| Formula | Symmetry | Case | Theory | Harmonic average of the effective mass of holes over crystal directions [m₀] |
|---|---|---|---|---|
| C20H28Br2O4 | P21/c | at 4 GPa | rVV10 | 3.273 |